Computed values

Within r2SCAN on r2SCAN+rVV10 geometries, an unsupported ultrathin film of rutile-phase TiO2 (P42/mnm) consisting of 6 cation planes parallel to (110) (bare 2×1 supercell of 38 Å² with 1 Be substituting for Ti and 1 O vacancy, dopants in cation layer 2 from the surface) (remark: the same calculation in r2SCAN+rVV10 missed its lab check) is found to have a Be segregation energy relative to the film centre, negative when favourable of 0.260 eV per Be.